When the (11-20) surface of CrN (P63/mmc) (5.3 Å film) is calculated with DFT-LDA (remark: doubtful), the E_vac − EF is 4.69 eV.
We ran HSE06+D3 on cinnabar (HgS) and found that its cell length a is 4.280 Å and its c lattice constant is 9.620 Å. Experiment gives it a = 4.149, c = 9.495 Å (cinnabar, 298 K, X-ray diffraction).
When Sr2CuS3 (Immm) is calculated with MACE-MPA-0 (machine-learned potential), the E_f is -1.42 eV atom⁻¹.
When a neutral Mg vacancy (V_Mg) in Ni4HfMg (F-43m) (24-atom cell, from the pure elements) is calculated with r²SCAN, the formation enthalpy is 1.66 eV.
When a (11-20)-oriented slab of ZnMn2C (about 8 Å thick (on the ordered crystal's own axes)) is calculated with HSE (remark: doubtful), the E_vac − EF is 4.06 eV.
We ran r²SCAN on In4Pd4AgZnAu2 (Cm) and found that its mass per unit volume is 11.57 g/cm^3, its average nearest-neighbour interatomic distance is 2.726 Å, its cell length a is 13.97 Å, its b lattice parameter is 4.515 Å, its c lattice constant is 7.952 Å and its cell angle beta (conventional cell) is 123.8 deg.
When the (110) surface of GaCu2Mn (Fm-3m) (6.2 Å film) is calculated with GGA-PBEsol, the average nearest-neighbour interatomic distance is 2.522 Å, the slab thickness between the outermost nuclei is 4.249 Å and the shortest interatomic contact is 2.516 Å.
When the (100) surface of NpOS (P4/nmm) (3.7 Å film) is calculated with MACE-MPA-0 (machine-learned potential), the surface energy per unit area is 0.38 J/m2.
We ran MACE-MPA-0+D3(BJ) (machine-learned potential) on a neutral As vacancy (V_As) (next to 4 Al) in Al4Ga2As3Sb3 (P3m1) (48-atom cell, from the pure elements) and found that its formation enthalpy is 3.02 eV.
When a neutral Rh vacancy in RuRhCo (I4mm) (27-atom cell, from the pure elements) is calculated with PET-OMat-S (machine-learned potential), the formation enthalpy is 2.21 eV.
When a Zr substitutional on Nb (Zr_Nb) (site 4 of 4) in Nb4MgO10 (P1) (1 in 8) is calculated with HSE, the calculated maximum bandgap in the neighbourhood of the Fermi energy is 2.746 eV and the calculated E_LUMO − E_HOMO is 0.000 eV.
When a neutral Ba vacancy (V_Ba) in AlMg3Ba2Ge4 (P-4m2) (30-atom cell, from the pure elements) is calculated with r²SCAN, the formation enthalpy is 2.83 eV.
When an Au substitutional on Mg (Au_Mg) (site 2 of 2) in beta-MoMgO4 (1 in 4) is calculated with GGA-PBEsol, the total magnetization of the cell is 1 μ_B and the max. atomic spin moment ms is 0.466 μ_B.
When GdTaO4 (P2/c) is calculated with HSE, the calculated maximum bandgap in the neighbourhood of the Fermi energy is 5.619 eV, the calculated E_LUMO − E_HOMO is 5.619 eV and the max. atomic spin moment ms is 6.843 μ_B.
We ran DFT-LDA on neutral antisite Fe on the Ta sublattice (Fe_Ta) in AlFeRuTa (F-43m) (32-atom cell, from the pure elements) (remark: doubtful: it includes the strain energy of another functional's geometry) and found that its formation enthalpy is 2.09 eV.
When Ni substituting for Pt in SrPt2Cd4 (P42/mnm) (1 in 8) is calculated with r²SCAN (remark: doubtful: the k-mesh, or the interpolation on it, may be too coarse), the cell length a is 8.308 Å and the c lattice constant is 4.418 Å.
When the (010) surface of CaAg2GeF8 (Cmmm) (11.4 Å film) is calculated with HSE, the EA is 3.66 eV.
When Re substituting for Mo (next to 2 Mo, 8 Pt and 2 W) in WMoPt2 (Pm) (1 in 8) is calculated with r2SCAN+SOC (remark: doubtful: it includes the strain energy of another functional's geometry), the substitutional energy is 0.30 eV.
When a neutral Ti vacancy (V_Ti) (site 3 of 3) in Ti5ZrC6 (P-3m1) (48-atom cell, from the pure elements) is calculated with r²SCAN (remark: doubtful: the cell's symmetry or starting geometry may have kept it from a lower structure), the formation enthalpy is 9.65 eV.
When a neutral S vacancy (site 4 of 4) in HgZn5S4Se2 (P1) (24-atom cell) is calculated with r²SCAN, the calculated maximum bandgap in the neighbourhood of the Fermi energy is 1.619 eV and the calculated E_LUMO − E_HOMO is 1.619 eV.
We ran r2SCAN+SOC on a neutral As-on-Pd antisite (10-fold site) in Ca2Pd6As3 (P31m) (33-atom cell, from the pure elements) (remark: doubtful: it includes the strain energy of another functional's geometry) and found that its formation enthalpy is 0.63 eV.
When a neutral Ba vacancy (site 2 of 2) in Ba3Zn4Ge2 (C2/m) (27-atom cell, from the pure elements) is calculated with GGA-PBEsol, the formation enthalpy is 2.83 eV.
We ran SCAN on Al2PbO4 (Ama2) (remark: doubtful: it includes the strain energy of another functional's geometry) and found that its E_f is -2.80 eV atom⁻¹.
When CoPbO6At (P312) is calculated with PET-MAD-S 1.6 (machine-learned potential), the average volume per atom is 13.8 Å³ per atom.